First-principles data

compound & symmetry & case & method & result \\
\hline
Cd1 Hg2 Te3 & #9 & - & DFT-HSE06 & calculated least direct gap 0.48 eV \\
Sc2Zn & Cmcm & (021) surface & DFT-r2SCAN & work function 3.17 eV \\
N2 Sr1 Zn2 & #164 & - & AFQMC on cohesion (with the RPA's size correction) & cohesive energy by AFQMC 3.26 eV per atom; share of the cohesive energy that comes from correlation 60 % \\
(110)-oriented Al1 La3 S6 surface & #36 & - & DFT-r2SCAN & surface energy 0.57 J/m2 \\
C3 Sc2 V2 & #12 & - & r²SCAN+Gutzwiller & mass enhancement by the Gutzwiller approximation 1.05; root-mean-square local moment along one axis by the Gutzwiller approximation, on the most magnetic site 1.66 μB \\
Na$_{2}$H$_{2}$P$_{2}$O$_{7}$·6H$_{2}$O & #15 & - & HSE06+D3 & calculated band gap 7.29 eV \\
Mn1 O8 Rb2 Sn3 & #160 & - & DFT-HSE06 & formation energy -1.70 eV/atom \\
Ge2 O6 V1 & #15 & - & r²SCAN+U & largest atomic moment 0.80 μB; magnetisation 0.10 T; lead of parallel spins over the best other order 1 meV per magnetic atom \\